triclinic K4CrO4 (P-1, #2) | r²SCAN | calculated least direct gap: 1.47 eV
tetragonal Sr2OF2 (P42/mcm, #132) | HSE06 | calculated least direct gap: 3.03 eV | calculated band gap with spin-orbit coupling: 2.98 eV
monoclinic Cu2ZnSnTe2Se2 (C2, #5) | HSE06 | calculated least direct gap: 0.73 eV | density: 5.74 g/cm³ | energy above competing phases: 26 meV/atom
tetragonal Bi2O2Se (bismuth oxyselenide) (I4/mmm, #139) | HSEsol | calculated least direct gap: 2.26 eV | density: 9.84 g/cm³